## unsupported 8-cation-layer HfO<sub>2</sub> (111) slab cleaved from the monoclinic P21/c phase, lateral cell dimensions optimized, as-cut areas used, no adsorbates
r2SCAN+rVV10 results
remark: not checked against measurements; the k-mesh can miss a band edge
VBM depth below the mean vacuum level of the two faces: 7.22 eV
electron affinity averaged over both surfaces: 2.79 eV
theoretical energy band gap (counting any surface states): 4.43 eV

## amorphous InGaZnO_x (In/Ga/Zn molar ratio 2/1/3), In atom (bonded to 6 O at 2.14 to 2.32 Å), defect-free quenched configuration #1
HSE06 on r2SCAN geometries results
remark: such values missed their lab check, which had only other elements; a learned potential made the glass
¹¹⁵In NMR quadrupolar coupling parameter C_Q: -167 MHz

## native copper oxide, modeled as Cu<sub>2</sub>O(100) with 5.6 bridging OH groups per nm², versus SiOCH, modeled as methylated amorphous SiO<sub>2</sub> with 2.8 Si-CH<sub>3</sub> and 1.4 OH groups per nm², initial uptake of bis(ethylcyclopentadienyl)ruthenium after the inhibitor (dimethylamino)trimethylsilane (100 Pa; a full layer wherever it stays), precursor gas at 10 Pa
transition-state theory on rev-vdW-DF2//r2SCAN+rVV10 (no better than guessing on published processes) results
remark: this method missed its lab check on sticking probabilities; first steps on ideal surfaces, not a film's selectivity; one patch of a glass that a learned potential made; the slab may have a lower form; this approach missed its lab check on selectivity; uptake on oxidised Cu is rough
decimal log of the ratio of uptake rates on oxidized Cu and on SiOCH at 150 °C: -7.9
decimal log of the ratio of uptake rates on oxidized Cu and on SiOCH at 250 °C: -6.6
decimal log of the ratio of uptake rates on oxidized Cu and on SiOCH at 350 °C: -5.6

## aqueous cleavage of the Si-O bond of Si(OSiH3)2(CH3)-OSiH3 (a cluster model of a low-k organosilicate) by H2O2 (keeping its O-O bond), 3 additional explicit H₂O, etchant at 1 mol L⁻¹, associative reaction path
ωB97M-V/C-PCM//B3LYP-D4 results
remark: this method missed its lab check; in ωB97M-V/SMD it lies below a neighboring minimum, so is no barrier from that side
Gibbs activation energy ΔG‡ of TS1 measured from the separate reactants (2 H transfers with formation of the Si-O bond, 25 °C): 113.7 kJ mol⁻¹
ΔG(TS2, Si–O cleavage + 2 H transfers) vs. separated reactants at 25 °C: 116.0 kJ mol⁻¹